crystal	space group	case	theory	remark	top zone-centre optical mode [1/cm]
MgNb<sub>3</sub>Ir<sub>2</sub>NiIn<sub>2</sub>	Amm2, #38	-	SevenNet-0 (machine-learned potential)	without LO-TO splitting	300
Ba2Cd4InSi3	P-4m2	-	PBEsol	without LO-TO splitting	301
C4F12O5Sb2	C2/c	at 3 GPa	r2SCAN+D3(BJ)	without LO-TO splitting	1664
C<sub>10</sub>H<sub>4</sub>N<sub>2</sub>S<sub>2</sub>	P-1, #2	at a pressure of 4 GPa	r2SCAN+D3(BJ)	without LO-TO splitting	3250
IrRh<sub>7</sub>	Fm-3m, #225	-	GFN1-xTB (tight binding)	without LO-TO splitting	199
Ti6In2O	P-3m1	started as P-3m1	MACE-MPA-0 (machine-learned potential)	without LO-TO splitting	441
TiCoPtAl	F-43m, #216	-	WC	without LO-TO splitting	304
Ca<sub>4</sub>Ti<sub>3</sub>O<sub>10</sub>	I4/mmm, #139	-	SevenNet-0 (machine-learned potential)	without LO-TO splitting	760
NpS	Fm-3m	+0.8% biaxial strain in the (001) plane	SevenNet-0 (machine-learned potential)	without LO-TO splitting	210
Cu<sub>2</sub>ZrTe<sub>3</sub>	Imm2, #44	-	PBEsol	without LO-TO splitting	226
LiNbRuSi	F-43m, #216	-	LDA	without LO-TO splitting	475
WCoGe	Pnma	-	SevenNet-l3i5 (machine-learned potential)	doubtful: it relaxed to a cell whose proportions differ from the given one's by over 8%; without LO-TO splitting	313
SnH3Br	Cmc21	-	HSE06+D3	without LO-TO splitting	2007
Ni<sub>5</sub>TlP	P4/mmm, #123	-	PBEsol	without LO-TO splitting	389
Mn<sub>2</sub>Fe<sub>5</sub>Ni	Imm2, #44	-	MACE-MPA-0 (machine-learned potential)	without LO-TO splitting	256
ordered Al<sub>0.75</sub>In<sub>0.25</sub>SF	P3m1, #156	-	SevenNet-0+D3(BJ) (machine-learned potential)	without LO-TO splitting	791
Sr<sub>2</sub>PtAuIn<sub>12</sub>	I4/mmm, #139	-	HSE06	without LO-TO splitting	190
CaYPd<sub>2</sub>Sn<sub>2</sub>	P-3m1, #164	-	PBEsol	without LO-TO splitting	205
TiZr15	Pm-3m	-	PET-OMat-S (machine-learned potential)	without LO-TO splitting	172
Pb<sub>2</sub>BeSSe<sub>2</sub>	I4mm, #107	-	PET-OMAD-S (machine-learned potential)	without LO-TO splitting	610
C5H6O2	P21/c	at 1.5 GPa	HSE06+D3(BJ)	without LO-TO splitting	3258
As<sub>3</sub>Al<sub>5</sub>N<sub>7</sub>P	P3m1, #156	-	PET-OMAD-S (machine-learned potential)	without LO-TO splitting	811
MgMn4S4Te	I-4m2	-	MACE-MPA-0 (machine-learned potential)	without LO-TO splitting	303
Hf<sub>5</sub>Ga<sub>2</sub>Si<sub>3</sub>	R-3m, #166	-	MACE-MPA-0 (machine-learned potential)	without LO-TO splitting	344